DFT results

At the r²SCAN+rVV10 level, the band of the O-H stretch of OH bonded to Hf and Si (one mode per cell) at the reacting site before the step O-Hf(OMe)3* → O-HfH(OMe)2* + H2C=O (earlier: Hf(OMe)4 monomer binds at O-H and loses OMe as MeOH) on α-cristobalite SiO2(101) with 4.9 single silanols per nm² (1.6 nm² cell) (remark: such values missed their lab check in r2SCAN+rVV10) shows a vibrational frequency in the harmonic approximation of 3684 1/cm, a band position with Morse anharmonic correction of 3491 1/cm and a harmonic wavenumber with deuterium substituted for hydrogen of 2681 1/cm.